{"formula": "Ca₄ZnO₅", "sg": "I4, tetragonal", "case": "(110) facet, d_slab = 10.4 Å", "xc": "DFT (PBEsol)", "surface energy [J/m2]": 1.21}
{"formula": "Si₂CSn", "sg": "Fmm2, orthorhombic", "case": "(100) facet, d_slab = 12.8 Å", "xc": "hybrid DFT (HSE06)", "remark": "doubtful: it includes the strain energy of another functional's geometry", "surface energy [J/m2]": 1.05}
{"formula": "V-phase Sc₂AlSi₂", "case": "(100) facet, d_slab = 13.1 Å", "xc": "DFT (PBEsol)", "surface energy [J/m2]": 1.64}
{"formula": "AgIn4", "sg": "I4/mmm", "case": "(110) surface, 9.3 Å film", "xc": "DFT (LDA)", "remark": "doubtful: it includes the strain energy of another functional's geometry", "surface energy [J/m2]": 0.60}
{"formula": "Ti₆Ir₅", "sg": "Cmmm, orthorhombic", "case": "(010) facet, d_slab = 19.0 Å", "xc": "PET-OMat-S (machine-learned potential)", "surface energy [J/m2]": 1.83}
{"formula": "ScRhPtIn", "sg": "I4̄m2, tetragonal", "case": "(100) facet, d_slab = 10.7 Å", "xc": "hybrid DFT (HSE06)", "remark": "doubtful: it includes the strain energy of another functional's geometry", "surface energy [J/m2]": 1.60}
{"formula": "SrCuInSe₃", "sg": "P2₁/m, monoclinic", "case": "(001) facet, d_slab = 17.0 Å", "xc": "DFT (r2SCAN)", "surface energy [J/m2]": 0.39}
{"formula": "TiIrGe", "sg": "Pnma, orthorhombic", "case": "(010) facet, d_slab = 7.9 Å", "xc": "DFT (LDA)", "remark": "doubtful: it includes the strain energy of another functional's geometry", "surface energy [J/m2]": 2.36}
{"formula": "Cs₄HgP₂", "sg": "R3̄m, rhombohedral", "case": "(112̄0) facet, d_slab = 15.3 Å", "xc": "DFT (r2SCAN)", "surface energy [J/m2]": 0.25}
{"formula": "Mg₂C", "sg": "Fm3̄m, cubic", "case": "(111) facet, d_slab = 12.5 Å", "xc": "hybrid DFT (HSE06)", "surface energy [J/m2]": 0.95}
{"formula": "PdNi₄Cu₄", "sg": "I4/mmm, tetragonal", "case": "(001) facet, d_slab = 3.5 Å", "xc": "r2SCAN+rVV10", "remark": "doubtful: it includes the strain energy of another functional's geometry", "surface energy [J/m2]": 2.25}
{"formula": "Ti2Al", "sg": "P63/mmc", "case": "(10-10) surface, 15.6 Å film", "xc": "DFT (PBEsol)", "surface energy [J/m2]": 2.43}